Computed values

Task: estimate the r²SCAN+rVV10 result for Ti3O in P-31c.
Answer: elongation of the equilibrium shape 1, flatness of the equilibrium shape 1.061, share of the equilibrium shape on its main form of face 44 %, mean surface energy of the equilibrium shape 2.35 J/m², formation energy of a 5 nm particle -1.307 eV per atom and sphericity of the equilibrium shape 0.93